SrAl2As2 [P63/mmc], (11-20) surface, 8.0 Å film; PBEsol+D3(BJ); IP 3.27 eV
Mo4As3P [Pm]; r2SCAN (remark: doubtful: the average over energy may be far from the value at the Fermi level itself, and can even change the other way); mean density of states in a window of roughly ±0.4 eV centred on E_F 0.593 states/eV per atom